DFT results

With r2SCAN, we obtain for Co2HfGe (No. 63) a mean Bader charge (Co) of -0.53 e, a mean Bader charge (Hf) of 1.59 e and a mean Bader charge (Ge) of -0.54 e.

With r2SCAN, we obtain for SmNi2As2 (No. 139) a mean Bader charge (Sm) of 1.59 e, a mean Bader charge (Ni) of -0.10 e and a mean Bader charge (As) of -0.70 e.